DFT results

Cu2In2SnSb [R3m]
functional: GGA-PBEsol
minimum optical phonon frequency ω_min at the Γ point (imaginary modes negative): 58.82 cm^-1

Mn3B4 [Immm]
functional: r²SCAN-L
theoretical band gap Eg: 0.0 eV
observed: band gap 0 eV (metallic, no gap)

Ga2AlAs2P [P3m1]
functional: GGA-PBEsol
formation energy from the elements: -0.4 eV/atom

C6H10Cl4N4Pt [P-1], at 0.5 GPa
functional: HISS
theoretical minimum vertical band gap: 4.855 eV